- monoclinic HfO2 (P2_1/c, no. 14), complex formed by a tin-on-hafnium substitution and a zirconium-on-hafnium substitution (SnHf–ZrHf), charge 0, atom: Zr with 7 O at 2.05 to 2.27 Å, part of the defect: HSE06 ΔSCF on r2SCAN geometries (remark: such values missed their lab check, which had only other elements) Zr 3d core-level binding energy shift relative to substitutional Zr on the Hf site in charge state 0 0.04 eV
- Hf0.5Zr0.5O2/SiO2 on Si(001), Zr atom (bonded to 5 O at 2.00 to 2.37 Å and 1 H at 2.28 Å; bonded to the added H; 4.8 Å into the amorphous Hf0.5Zr0.5O2 from the SiO2/Hf0.5Zr0.5O2 interface nearest the channel's upper face) at interstitial H (charge -1; 4.4 Å into the amorphous Hf0.5Zr0.5O2 from the SiO2/Hf0.5Zr0.5O2 interface nearest the channel's lower face) in a stack: PBEsol ΔSCF on HSE06 geometries (remark: atoms' shifts narrowly missed their lab check; one small model of the interface; includes a wider rearrangement of the stack; without the defect, a final state kept from drawing electrons into an empty level; a final state kept from drawing electrons into an empty level) defect-induced shift in the Zr 3d binding energy of the same atom -0.31 eV, ΔEB^initial(Zr 3d) vs. the same atom without the defect -0.22 eV, Zr 3d chemical shift due to final-state effects, relative to the same atom in the defect-free system -0.09 eV
- cubic O3Y2 (Ia-3, no. 206), complex formed by a fluorine-on-oxygen substitution and a zirconium-on-yttrium substitution (FO–ZrY), charge 0, on the Y site with 6 O at 2.25 to 2.33 Å, atom: Zr with 5 O at 2.07 to 2.41 Å, part of the defect: PBEsol ΔSCF on r2SCAN geometries (remark: such values missed their lab check, which had only other elements) Zr 3d core-level binding energy shift relative to substitutional Zr on the Y site in charge state +1 -1.66 eV
- hexagonal La2O3 (P-3m1, no. 164), complex formed by a zirconium-on-lanthanum substitution and the hydrogen interstitial (Zr_La–H_i), charge 0, on the O site with 4 La at 2.37 to 2.45 Å, atom: Zr with 6 O at 2.10 to 2.20 Å, part of the defect: PBEsol ΔSCF on r2SCAN geometries (remark: such values missed their lab check, which had only other elements) Zr 3d core-level binding energy shift relative to substitutional Zr on the La site in charge state +1 -0.18 eV
- orthorhombic Hf0.5Zr0.5O2 MIM structure (W(001) electrodes, O excess of 6.0 atoms/nm²), Zr atom (bonded to 6 O at 2.03 to 2.24 Å; 3.5 Å from the defect's centre; 3.2 Å into the orthorhombic Hf0.5Zr0.5O2 from the electrode's outer plane that the polarization points towards) at N on O's site (in the electrode's outer plane that the polarization points towards) in a stack: r2SCAN ΔSCF (remark: atoms' shifts narrowly missed their lab check; one small model of the interface; the stack has a lower, rebuilt form; includes a wider rearrangement of the stack; atoms move off their sites; without the defect, a final state screened by an electron from the metal, up to 1 eV under the poorly screened one; a final state screened by an electron from the metal, up to 1 eV under the poorly screened one) defect-induced shift in the Zr 3d binding energy of the same atom 0.04 eV